{"compound": "α-cristobalite SiO2(101) surface with a coverage of 4.9 F/nm²", "system": "etch step (*O)SiF3 + FNO(g) → *ONO + SiF4(g) (FNO breaking the last Si-O back bond; once the site has reacted with 2 HF), cell area 1.63 nm²", "method": "HSE06-D3(BJ)//r2SCAN+rVV10", "remark": "r2SCAN+rVV10 missed its lab check on barriers; a lower path may exist", "activation energy E_a with respect to the adsorbed reactant state [eV]": 0.79, "barrier height relative to the separated reactants [eV]": 0.39, "energy barrier for the back reaction from the adsorbed product complex [eV]": 0.59}
{"compound": "Si(111):H (one H per top-layer Si)", "system": "reaction Si-H* + AlMe2(OiPr) → Si-AlMe(OiPr)* + CH4 (ligand exchange on a hydrogen-ended surface), cell area 1.15 nm²", "method": "r2SCAN+rVV10", "remark": "not checked against measurements", "reaction barrier with respect to the adsorbed initial state [eV]": 1.09, "E_TS relative to the separated reactants [eV]": 0.60, "back-reaction barrier from the surface-bound products [eV]": 1.48, "effective barrier with desorption included (largest climb from any state to a later one along the reaction path) [eV]": 1.09}
{"compound": "Si0.5Ge0.5(100)-(2×1), with one H on each dimer atom", "system": "etch step (*Ge)(*GeH)(*Si)SiF + HF(g) + H2O(g) → (*GeH)(*Si)SiF2 + *GeH + H2O(g) (HF breaking the Si-Ge back bond, with H2O as the proton's relay), at the Si that starts bonded to F at 1.61, Si at 2.36, Ge at 2.39 and Ge at 2.46 Å, whose 2.39 Å bond breaks, 1.22 nm² cell", "method": "HSE06-D3(BJ)//r2SCAN+rVV10", "remark": "r2SCAN+rVV10 missed its lab check on barriers; a higher saddle may lie on the way; one random arrangement of the alloy; the saddle covers only a later part of the step", "activation energy E_a with respect to the adsorbed reactant state [eV]": 1.24, "barrier height relative to the separated reactants [eV]": 0.42}